First-principles data

1. ordered Mg0.5Zn0.5O [Pmc2_1], Ag_i, alloy with an ordered atomic arrangement: r²SCAN with HSE06 band edges (remark: a lower state may be missing; less sure for a partly filled d or f shell; an unsure finite-size correction; the host's gap may be too narrow) trap level Et − Ev (+/2+) 0.62 eV, trap depth Ec − Et (+/2+) 3.25 eV